Simulation summary

When LaNiRuAs<sub>2</sub> (#129) is calculated with DFT (r2SCAN), the modulus of rigidity is 67.4 GPa, the Young's modulus is 174 GPa, the negative ratio of transverse to axial strain is 0.29, the volumetric mass density is 8.46 g/cm3, the bulk modulus is 138 GPa and the A^U is 0.22.
When FePdOTe (#129) is calculated with DFT (r2SCAN), the modulus of rigidity is 25.6 GPa, the Young's modulus is 69.8 GPa, the negative ratio of transverse to axial strain is 0.36, the volumetric mass density is 7.52 g/cm3, the bulk modulus is 79.7 GPa and the A^U is 11.
We ran DFT (r2SCAN) on AgPO<sub>4</sub> (#15) and found that its modulus of rigidity is 21.0 GPa, its Young's modulus is 51.9 GPa, its negative ratio of transverse to axial strain is 0.23, its volumetric mass density is 4.09 g/cm3, its bulk modulus is 28.5 GPa and its A^U is 6.0.
We ran r2SCAN+rVV10 on Rb2TlCl3 (Immm) and found that its modulus of rigidity is 8.1 GPa, its Young's modulus is 21.5 GPa, its negative ratio of transverse to axial strain is 0.33, its volumetric mass density is 3.92 g/cm3, its bulk modulus is 20.6 GPa and its A^U is 5.3.
When SrCuScS<sub>3</sub> (#63) is calculated with DFT (r2SCAN), the modulus of rigidity is 34.1 GPa, the Young's modulus is 87.4 GPa, the negative ratio of transverse to axial strain is 0.28, the volumetric mass density is 4.03 g/cm3, the bulk modulus is 66.3 GPa and the A^U is 2.1.
We ran r2SCAN+rVV10 on Ba<sub>2</sub>GeSe<sub>4</sub> (#11) and found that its modulus of rigidity is 15.8 GPa, its Young's modulus is 40.5 GPa, its negative ratio of transverse to axial strain is 0.29, its volumetric mass density is 5.13 g/cm3, its bulk modulus is 30.5 GPa and its A^U is 1.8.
When Cu<sub>2</sub>CrS<sub>4</sub> (#111) is calculated with r2SCAN+rVV10, the modulus of rigidity is 18.5 GPa, the Young's modulus is 46.7 GPa, the negative ratio of transverse to axial strain is 0.26, the volumetric mass density is 3.67 g/cm3, the bulk modulus is 27.0 GPa and the A^U is 3.7.
When Zr<sub>2</sub>TiInC (#123) is calculated with DFT (r2SCAN), the modulus of rigidity is 81.0 GPa, the Young's modulus is 204 GPa, the negative ratio of transverse to axial strain is 0.26, the volumetric mass density is 6.64 g/cm3, the bulk modulus is 140 GPa and the A^U is 0.28.
We ran DFT (r2SCAN) on LaNiPdGe2 (P4/nmm) and found that its modulus of rigidity is 52.4 GPa, its Young's modulus is 137 GPa, its negative ratio of transverse to axial strain is 0.31, its volumetric mass density is 8.25 g/cm3, its bulk modulus is 120 GPa and its A^U is 0.56.
When Ti<sub>8</sub>C<sub>2</sub>N (#12) is calculated with DFT (r2SCAN), the modulus of rigidity is 90.0 GPa, the Young's modulus is 228 GPa, the negative ratio of transverse to axial strain is 0.27, the volumetric mass density is 4.58 g/cm3, the bulk modulus is 161 GPa and the A^U is 0.32.
We ran DFT (r2SCAN) on Nb<sub>2</sub>Fe (#140) and found that its modulus of rigidity is 54.0 GPa, its Young's modulus is 147 GPa, its negative ratio of transverse to axial strain is 0.36, its volumetric mass density is 8.40 g/cm3, its bulk modulus is 178 GPa and its A^U is 0.08.
We ran r2SCAN+rVV10 on BaSr2As4 (Fdd2) and found that its modulus of rigidity is 23.6 GPa, its Young's modulus is 59.2 GPa, its negative ratio of transverse to axial strain is 0.25, its volumetric mass density is 4.87 g/cm3, its bulk modulus is 39.6 GPa and its A^U is 0.11.
We ran DFT (r2SCAN) on caesium hydrogen sulphate (#14) and found that its modulus of rigidity is 7.8 GPa, its Young's modulus is 20.5 GPa, its negative ratio of transverse to axial strain is 0.31, its volumetric mass density is 3.32 g/cm3, its bulk modulus is 17.7 GPa and its A^U is 1.6. In experiments on it, the density is 3.352 g/cm³ (289 K).
We ran DFT (r2SCAN) on La<sub>2</sub>Ir<sub>3</sub>AgAs<sub>4</sub> (#115) and found that its modulus of rigidity is 49.1 GPa, its Young's modulus is 132 GPa, its negative ratio of transverse to axial strain is 0.34, its volumetric mass density is 10.8 g/cm3, its bulk modulus is 140 GPa and its A^U is 0.11.
When La<sub>3</sub>BiN (#221) is calculated with r2SCAN+rVV10, the modulus of rigidity is 42.1 GPa, the Young's modulus is 107 GPa, the negative ratio of transverse to axial strain is 0.27, the volumetric mass density is 8.04 g/cm3, the bulk modulus is 77.3 GPa and the A^U is 0.11.
When TaNiSe5 (Cmcm) is calculated with r2SCAN+rVV10, the modulus of rigidity is 19.4 GPa, the Young's modulus is 50.5 GPa, the negative ratio of transverse to axial strain is 0.30, the volumetric mass density is 7.03 g/cm3, the bulk modulus is 32.7 GPa and the A^U is 7.8.
When tin(II) oxide carbodiimide (#56) is calculated with DFT (r2SCAN), the modulus of rigidity is 19.7 GPa, the Young's modulus is 47.1 GPa, the negative ratio of transverse to axial strain is 0.20, the volumetric mass density is 4.75 g/cm3, the bulk modulus is 22.4 GPa and the A^U is 1.8.
We ran DFT (r2SCAN) on Ba3Au4In4 (Immm) and found that its modulus of rigidity is 20.4 GPa, its Young's modulus is 53.8 GPa, its negative ratio of transverse to axial strain is 0.32, its volumetric mass density is 9.14 g/cm3, its bulk modulus is 49.9 GPa and its A^U is 1.0.
We ran DFT (r2SCAN) on LaTaON2 (Pmc21) and found that its modulus of rigidity is 100 GPa, its Young's modulus is 253 GPa, its negative ratio of transverse to axial strain is 0.26, its volumetric mass density is 9.06 g/cm3, its bulk modulus is 169 GPa and its A^U is 0.52.
We ran r2SCAN+rVV10 on Bi<sub>3</sub>Te<sub>4</sub>O<sub>10</sub>Cl<sub>5</sub> (#12) and found that its modulus of rigidity is 21.6 GPa, its Young's modulus is 56.5 GPa, its negative ratio of transverse to axial strain is 0.31, its volumetric mass density is 6.03 g/cm3, its bulk modulus is 48.3 GPa and its A^U is 2.4.
When ThCo2Sn2 (P4/nmm) is calculated with DFT (r2SCAN), the modulus of rigidity is 38.8 GPa, the Young's modulus is 103 GPa, the negative ratio of transverse to axial strain is 0.33, the volumetric mass density is 9.79 g/cm3, the bulk modulus is 104 GPa and the A^U is 0.17.
When Ti<sub>3</sub>Ni<sub>2</sub>RhGa<sub>3</sub> (#189) is calculated with DFT (r2SCAN), the modulus of rigidity is 72.3 GPa, the Young's modulus is 189 GPa, the negative ratio of transverse to axial strain is 0.31, the volumetric mass density is 7.54 g/cm3, the bulk modulus is 164 GPa and the A^U is 0.42.
We ran DFT (r2SCAN) on Hf<sub>2</sub>Mn<sub>3</sub>Al (#194) and found that its modulus of rigidity is 88.9 GPa, its Young's modulus is 204 GPa, its negative ratio of transverse to axial strain is 0.15, its volumetric mass density is 9.34 g/cm3, its bulk modulus is 97.1 GPa and its A^U is 0.06.
When SrIr<sub>6</sub>Si<sub>4</sub> (#187) is calculated with DFT (r2SCAN), the modulus of rigidity is 113 GPa, the Young's modulus is 293 GPa, the negative ratio of transverse to axial strain is 0.30, the volumetric mass density is 13.7 g/cm3, the bulk modulus is 240 GPa and the A^U is 0.03.
We ran DFT (r2SCAN) on Ba<sub>2</sub>Ag<sub>6</sub>In (#164) and found that its modulus of rigidity is 14.1 GPa, its Young's modulus is 38.6 GPa, its negative ratio of transverse to axial strain is 0.37, its volumetric mass density is 7.66 g/cm3, its bulk modulus is 49.6 GPa and its A^U is 1.6.
When MgCdS<sub>2</sub> (#12) is calculated with DFT (r2SCAN), the modulus of rigidity is 45.4 GPa, the Young's modulus is 115 GPa, the negative ratio of transverse to axial strain is 0.26, the volumetric mass density is 4.38 g/cm3, the bulk modulus is 80.6 GPa and the A^U is 0.00.
We ran r2SCAN+rVV10 on Y<sub>6</sub>Sn<sub>2</sub>BiTe<sub>3</sub> (#12) and found that its modulus of rigidity is 37.5 GPa, its Young's modulus is 93.1 GPa, its negative ratio of transverse to axial strain is 0.24, its volumetric mass density is 6.30 g/cm3, its bulk modulus is 60.4 GPa and its A^U is 1.0.
When MnPd7 (Cmmm) is calculated with DFT (r2SCAN), the modulus of rigidity is 61.6 GPa, the Young's modulus is 165 GPa, the negative ratio of transverse to axial strain is 0.34, the volumetric mass density is 11.1 g/cm3, the bulk modulus is 173 GPa and the A^U is 0.94.
We ran DFT (r2SCAN) on Y<sub>2</sub>ScInO (#123) and found that its modulus of rigidity is 53.7 GPa, its Young's modulus is 135 GPa, its negative ratio of transverse to axial strain is 0.25, its volumetric mass density is 5.75 g/cm3, its bulk modulus is 90.2 GPa and its A^U is 0.25.
We ran DFT (r2SCAN) on WGeAs (C2/m) and found that its modulus of rigidity is 113 GPa, its Young's modulus is 275 GPa, its negative ratio of transverse to axial strain is 0.22, its volumetric mass density is 10.9 g/cm3, its bulk modulus is 162 GPa and its A^U is 0.45.
When Hf2ZrSnN (Cmcm) is calculated with DFT (r2SCAN), the modulus of rigidity is 63.2 GPa, the Young's modulus is 167 GPa, the negative ratio of transverse to axial strain is 0.32, the volumetric mass density is 10.8 g/cm3, the bulk modulus is 153 GPa and the A^U is 1.5.
We ran DFT (r2SCAN) on In<sub>2</sub>HfF<sub>6</sub> (#164) and found that its modulus of rigidity is 8.8 GPa, its Young's modulus is 21.3 GPa, its negative ratio of transverse to axial strain is 0.20, its volumetric mass density is 4.56 g/cm3, its bulk modulus is 11.1 GPa and its A^U is 0.98.